DFT results

## Zn–Al–In–Zr–O glass (13.2 at.% Zn, 10.3 at.% Al, 10.3 at.% In, 7.4 at.% Zr and 58.8 at.% O)
r2SCAN with HSE06's shift results
remark: a learned potential made the glass
RI at 633 nm: 1.968